First-principles data

We ran r²SCAN+rVV10 on the reaction Ru(chd)(CO)2* + H2 → Ru(chd)(CO)(H2)* + CO on non-crystalline HfO2 (OH coverage 6.7 nm⁻²) carrying the Ru(chd)(CO)2* fragment of Ru(chd)(CO)3 → Ru(chd)(CO)2* + CO (slab cell with a surface area of 1.19 nm²) (remark: not checked against measurements; one patch of a glass that a learned potential made) and found that its barrier height measured from the adsorbed state is 1.53 eV, its ΔETS (vs. separated reactants) is 1.43 eV, its final-state energy with products adsorbed, relative to reactants at infinite separation is 1.41 eV, its reaction energy from the separated reactants to the separated products is 1.67 eV and its ΔE_des (gaseous product) is 0.26 eV.